Nb5Pt2 intermetallic in I4/mmm by r²SCAN -> mass per unit volume 11.68 g/cc, nearest-neighbor distance averaged over all atoms 2.765 Å, unit-cell parameter a 3.345 Å, c 21.72 Å, mean bond length between the Pt site and its 14 nearest neighbours 2.975 Å
InY2Pd3 intermetallic in P4/mmm by r²SCAN -> mass per unit volume 8.403 g/cc, nearest-neighbor distance averaged over all atoms 2.943 Å, mean bond length between the In site and its 8 nearest neighbours 2.867 Å
WPtTe4 (tungsten platinum telluride) in P2/m by rev-vdW-DF2 -> mass per unit volume 9.407 g/cc, nearest-neighbor distance averaged over all atoms 2.718 Å, unit-cell parameter a 5.854 Å, cell length b 3.774 Å, c 7.111 Å, angle between the a and c axes of the conventional cell 92.54 deg
Mn4NiIr3 intermetallic in I4/mmm by PBEsol -> mass per unit volume 13.53 g/cc, nearest-neighbor distance averaged over all atoms 2.562 Å, unit-cell parameter a 4.205 Å, c 11.87 Å, mean bond length between the Ni site and its 8 nearest neighbours 2.555 Å
GdSc2ZnN in P4/mmm by PBEsol -> mass per unit volume 5.948 g/cc, nearest-neighbor distance averaged over all atoms 2.410 Å, unit-cell parameter a 4.387 Å, c 4.737 Å, mean bond length between the Gd site and its 2 nearest neighbours 2.368 Å
Fe5MnSi2 (iron manganese silicide) in P-4m2 by PBEsol -> mass per unit volume 7.684 g/cc, nearest-neighbor distance averaged over all atoms 2.389 Å, unit-cell parameter a 3.907 Å, c 5.526 Å, mean bond length between the Mn site and its 8 nearest neighbours 2.398 Å
C3Ge2S3SiZn3 in P31m, P31m order with 33% unlike pairs by r²SCAN -> mass per unit volume 4.714 g/cc, nearest-neighbor distance averaged over all atoms 2.070 Å, unit-cell parameter a 5.842 Å, c 11.96 Å
C6Cs2N6Pt in P-31m by PBEsol -> mass per unit volume 2.659 g/cc, nearest-neighbor distance averaged over all atoms 1.490 Å, unit-cell parameter a 8.111 Å, c 6.762 Å, mean bond length between the Cs site and its 6 nearest neighbours 3.170 Å
Au2BiP in I-42d by r²SCAN -> mass per unit volume 11.02 g/cc, nearest-neighbor distance averaged over all atoms 2.496 Å, unit-cell parameter a 5.064 Å, c 14.90 Å, mean bond length between the Au site and its 4 nearest neighbours 2.628 Å
BeMgHgSe3 (beryllium magnesium mercury selenide) in Cm by HSE06 -> mass per unit volume 5.499 g/cc, nearest-neighbor distance averaged over all atoms 2.361 Å, unit-cell parameter a 13.45 Å, cell length b 4.013 Å, c 5.838 Å, angle between the a and c axes of the conventional cell 115.5 deg
Lu3IrO6 (lutetium iridium oxide) in R-3 by r²SCAN -> mass per unit volume 10.18 g/cc, nearest-neighbor distance averaged over all atoms 2.125 Å, unit-cell parameter a 9.297 Å, c 10.63 Å, mean bond length between the Lu site and its 6 nearest neighbours 2.231 Å
K2CdSiSe4 in I-42m by PBEsol -> mass per unit volume 3.517 g/cc, nearest-neighbor distance averaged over all atoms 2.548 Å, unit-cell parameter a 5.782 Å, c 15.10 Å, mean bond length between the K site and its 4 nearest neighbours 3.137 Å
SrCd2YTe4 (strontium cadmium yttrium telluride) in P2/m by r²SCAN -> mass per unit volume 5.881 g/cc, nearest-neighbor distance averaged over all atoms 3.125 Å, unit-cell parameter a 7.775 Å, cell length b 4.411 Å, c 7.961 Å, angle between the a and c axes of the conventional cell 109.5 deg
SrY2S3 (strontium yttrium sulfide) in Immm by r²SCAN -> mass per unit volume 4.392 g/cc, nearest-neighbor distance averaged over all atoms 2.791 Å, unit-cell parameter a 3.989 Å, cell length b 5.691 Å, c 12.05 Å, minimum distance from Y to any other atom 2.777 Å
LuScP2 (lutetium scandium phosphide) in R-3m by PBEsol -> mass per unit volume 6.099 g/cc, nearest-neighbor distance averaged over all atoms 2.661 Å, unit-cell parameter a 3.787 Å, c 18.54 Å, mean bond length between the Lu site and its 6 nearest neighbours 2.710 Å
PSU in I4/mmm by PBEsol -> mass per unit volume 9.410 g/cc, nearest-neighbor distance averaged over all atoms 2.704 Å, unit-cell parameter a 3.735 Å, c 15.23 Å, mean bond length between the P site and its 8 nearest neighbours 2.713 Å
Bi3CuSe7Si in P63 by PBEsol -> mass per unit volume 7.173 g/cc, nearest-neighbor distance averaged over all atoms 2.459 Å, unit-cell parameter a 10.64 Å, c 5.998 Å, mean bond length between the Bi site and its 9 nearest neighbours 3.133 Å
HfTi3Mo2Ge4 (hafnium titanium molybdenum germanide) in Amm2 by r²SCAN -> mass per unit volume 8.320 g/cc, nearest-neighbor distance averaged over all atoms 2.551 Å, unit-cell parameter a 3.603 Å, cell length b 9.374 Å, c 9.509 Å, mean bond length between the Ti site and its 6 nearest neighbours 2.660 Å
MnPb4 intermetallic in Fmmm by PBEsol (remark: not the ground state) -> mass per unit volume 10.49 g/cc, nearest-neighbor distance averaged over all atoms 2.859 Å, unit-cell parameter a 6.575 Å, cell length b 6.609 Å, c 12.88 Å, mean bond length between the Pb site and its 8 nearest neighbours 3.168 Å
WMo2NbO8 (tungsten molybdenum niobium oxide) in P2/m by r²SCAN -> mass per unit volume 7.361 g/cc, nearest-neighbor distance averaged over all atoms 1.977 Å, unit-cell parameter a 4.944 Å, cell length b 2.753 Å, c 9.889 Å, angle between the a and c axes of the conventional cell 90.03 deg
TiCo7 intermetallic in Fm-3m, -1.5% biaxial strain in the (001) plane by PBEsol -> mass per unit volume 9.026 g/cc, nearest-neighbor distance averaged over all atoms 2.438 Å, minimum first-shell coordination distance d_min of Ti 2.438 Å, maximum first-shell bond length around titanium 2.479 Å, strain along the (001) plane normal 1.803 %
Ag2MnSe4Si in I-4 by r²SCAN -> mass per unit volume 5.148 g/cc, nearest-neighbor distance averaged over all atoms 2.412 Å, unit-cell parameter a 5.968 Å, c 11.13 Å, mean bond length between the Ag site and its 4 nearest neighbours 2.663 Å
Ba2InBiO6 (barium indium bismuth oxide) in P4/mmm, P4/mmm order with 67% unlike pairs by r²SCAN -> mass per unit volume 7.532 g/cc, nearest-neighbor distance averaged over all atoms 2.274 Å
Mo7Al intermetallic in Fm-3m by PBEsol -> mass per unit volume 9.427 g/cc, nearest-neighbor distance averaged over all atoms 2.792 Å, unit-cell parameter a 7.896 Å, mean bond length between the Mo site and its 12 nearest neighbours 2.792 Å
Na3Ag3As2 (sodium silver arsenide) in R-3m by HSE06 -> mass per unit volume 4.741 g/cc, nearest-neighbor distance averaged over all atoms 2.776 Å, unit-cell parameter a 5.684 Å, c 20.37 Å, mean bond length between the As site and its 3 nearest neighbours 2.556 Å
GaSeS in Pmna by HSE06 -> mass per unit volume 4.046 g/cc, nearest-neighbor distance averaged over all atoms 2.297 Å, unit-cell parameter a 6.208 Å, cell length b 4.892 Å, c 9.770 Å, mean bond length between the Ga site and its 5 nearest neighbours 2.473 Å
CGe8Si in R3m by r²SCAN -> mass per unit volume 5.052 g/cc, nearest-neighbor distance averaged over all atoms 2.304 Å, unit-cell parameter a 3.865 Å, c 47.35 Å, mean bond length between the Si site and its 4 nearest neighbours 2.381 Å
CuBi2S4 (copper bismuth sulfide) in C2/m by r²SCAN -> mass per unit volume 6.361 g/cc, nearest-neighbor distance averaged over all atoms 2.480 Å, unit-cell parameter a 12.39 Å, cell length b 3.981 Å, c 14.25 Å, angle between the a and c axes of the conventional cell 115.1 deg
Rb2CaMgSb2 (rubidium calcium magnesium antimonide) in P-4m2 by HSE06 -> mass per unit volume 3.530 g/cc, nearest-neighbor distance averaged over all atoms 3.324 Å, unit-cell parameter a 5.118 Å, c 8.599 Å, mean bond length between the Sb site and its 4 nearest neighbours 3.064 Å
Hg2Pb4S5Se in P3m1 by r²SCAN -> mass per unit volume 6.265 g/cc, nearest-neighbor distance averaged over all atoms 2.714 Å, unit-cell parameter a 4.280 Å, c 24.55 Å, mean bond length between the Pb site and its 4 nearest neighbours 2.864 Å
FeAu4PdSb (iron gold palladium antimonide) in P4/mmm by r²SCAN (remark: not the ground state) -> mass per unit volume 13.58 g/cc, nearest-neighbor distance averaged over all atoms 2.831 Å, unit-cell parameter a 3.983 Å, c 8.264 Å, mean bond length between the Au site and its 10 nearest neighbours 2.839 Å
NbCr3C4 in Fmm2 by r²SCAN -> mass per unit volume 6.782 g/cc, nearest-neighbor distance averaged over all atoms 2.034 Å, unit-cell parameter a 5.380 Å, cell length b 5.609 Å, c 9.637 Å, mean bond length between the Cr site and its 6 nearest neighbours 2.082 Å